DFT results

* Co3RhPd [#63]: DFT (r2SCAN) volume magnetization μ_0M 1.31 T, Fermi-level spin polarization -61 %
* W2Ru5GaB2 [P4/mbm]: DFT (r2SCAN) plasma frequency ω_p 3.31 eV, rms electron group velocity at E_F 4.76 ×10⁵ m/s, ρλ 23.1 ×10⁻¹⁶ Ω m², ħω_p,min 1.23 eV, largest principal value of ω_p 5.46 eV, product of resistivity and electron mean free path along the most favourable axis 8.99 ×10⁻¹⁶ Ω m²